Computed values

We ran ωB97X-D3(BJ) on the transition state of the gas-phase protolysis Si(CH3)3(N(CH3)2) + CH3C(O)OH → Si(CH3)2(N(CH3)2)(OC(CH3)(O)) + CH4 (singlet-state reaction) and found that its distance between the H and C atoms of the bond being made is 1.33 Å and its BO_Mayer(H–C) of the forming bond is 0.49.
We ran ωB97X-D3(BJ) on the transition state of the gas-phase protolysis TaCp(CO)4 + HI → TaI(CO)4 + CpH (singlet-state reaction) and found that its distance between the H and C atoms of the bond being made is 1.22 Å and its BO_Mayer(H–C) of the forming bond is 0.59.
When the product complex of the gas-phase protolysis ScCp3 + CH3OH → Sc(CH3O)Cp2 + CpH (singlet) is calculated with ωB97X-D3(BJ), the r_H–C (bond formed during the reaction) is 1.11 Å and the hydrogen-carbon bond order from Mayer analysis for the bond that the reaction forms is 0.90.
We ran ωB97X-D3(BJ) on the transition state of the gas-phase protolysis WH2Cp2 + CH3SH → WH2(CH3S)Cp + CpH (singlet-state reaction) and found that its distance between the H and C atoms of the bond being made is 1.43 Å and its BO_Mayer(H–C) of the forming bond is 0.42.